Computed values

We ran PBEsol ΔSCF on r2SCAN+rVV10 geometries on a surface Hf atom (bonded to 7 O; 2.6 Å below the surface's top heavy atom; one of 9 alike) of hydroxylated monoclinic HfO2(-111) slab carrying 2.3 terminal OH groups, 2.3 bridging OH groups and 2.3 H2O molecules per square nanometer of surface (remark: its lab check passed, but had no case like this; less sure for a transition metal in a compound) and found that its EB(Hf 4f7/2) − EB(substrate Hf 4f7/2) is 0.18 eV.